Computed values

a model fitted to full electron-phonon transport (PBEsol, on bands fitted to HSE06's) predicts that BeCd₃S₄ in I-42m, no. 121 has a peak thermoelectric power factor for electron doping of 3.9 μW/(cm K²).